Computed values

| crystal | symmetry | case | theory | remark | result |
|---|---|---|---|---|---|
| 4H-SiC | P63mc | Sc on Si's site next to interstitial O, 4H polytype, charge 0, spin 1/2, on the quasi-cubic site of Si, about Cs symmetry | DFT-HSE06 | - | net unpaired spin on all carbon atoms combined 0.80 electrons; net unpaired spin on all oxygen atoms combined 0.08 electrons; net unpaired spin on all scandium atoms combined 0.07 electrons; net unpaired spin on all silicon atoms combined 0.05 electrons |
| m-hafnium oxide | - | complex of a substitutional C impurity at the O site and a substitutional Mg impurity at the Hf site, S = 1/2 center of charge -1 and roughly C1 symmetry, on the O site coordinated by 3 Hf at 2.08 Å on average | r²SCAN on HSE06 geometries | this charge is never the stable one | net unpaired spin on all carbon atoms combined 0.65 electrons; net unpaired spin on all hafnium atoms combined 0.10 electrons; net unpaired spin on all magnesium atoms combined 0.01 electrons; net unpaired spin on all oxygen atoms combined 0.25 electrons |
| ordered Hf₀.₅Zr₀.₅O₂ | Pc | complex of a substitutional C impurity at the O site and a substitutional Ti impurity at the Hf site, polar orthorhombic polymorph, (001) planes occupied alternately by hafnium and zirconium, net charge -1, electron spin 1/2, at the oxygen position averaging 2.11 Å from 2 Hf and 1 Zr, symmetry close to C1 | DD-PBE0 on HSE06 geometries | this charge is never the stable one | net unpaired spin on all carbon atoms combined 0.67 electrons; net unpaired spin on all hafnium atoms combined 0.01 electrons; net unpaired spin on all oxygen atoms combined 0.21 electrons; net unpaired spin on all titanium atoms combined 0.10 electrons; net unpaired spin on all zirconium atoms combined 0.02 electrons |
| cubic diamond (carbon) | - | Mn on a lattice site, +1 charge state, spin-1, near-C_3v symmetry | r²SCAN on HSE06 geometries | - | net unpaired spin on all carbon atoms combined -0.06 electrons; net unpaired spin on all manganese atoms combined 2.06 electrons |
| beta-gallium oxide | C2/m | complex of a substitutional C impurity at the O site and an O vacancy defect, q = -1, S = 1/2, at the O site with 3 Ga neighbors (avg. 1.91 Å) and the O site with 4 Ga neighbors (avg. 2.01 Å), approximately Cs symmetry | DD-PBE0 on HSE06 geometries | this charge is never the stable one | net unpaired spin on all carbon atoms combined 0.05 electrons; net unpaired spin on all gallium atoms combined 0.63 electrons; net unpaired spin on all oxygen atoms combined 0.32 electrons |
| diamond cubic Si | Fd-3m | C on Si's site next to In on Si's site, charge 0, spin 1/2, about Cs symmetry | r²SCAN on HSE06 geometries | the cell is far too small for this state | net unpaired spin on all carbon atoms combined 0.01 electrons; net unpaired spin on all indium atoms combined 0.04 electrons; net unpaired spin on all silicon atoms combined 0.95 electrons |
| quartz (silica) | P3₂21 | complex of a substitutional C impurity at the O site and an interstitial Cu atom, q = +2, S = 1/2, approximately C1 symmetry | DD-PBE0 on HSE06 geometries | may be spin-contaminated | net unpaired spin on all carbon atoms combined 1.45 electrons; net unpaired spin on all copper atoms combined -0.60 electrons; net unpaired spin on all oxygen atoms combined 0.10 electrons; net unpaired spin on all silicon atoms combined 0.05 electrons |
| beta-Si3N4 | P63/m | C on Si's site next to Mg on Si's site, charge -1, spin 1/2, about C1 symmetry | PBEsol on HSE06 geometries | - | net unpaired spin on all carbon atoms combined 0.00 electrons; net unpaired spin on all magnesium atoms combined 0.00 electrons; net unpaired spin on all nitrogen atoms combined 0.96 electrons; net unpaired spin on all silicon atoms combined 0.04 electrons |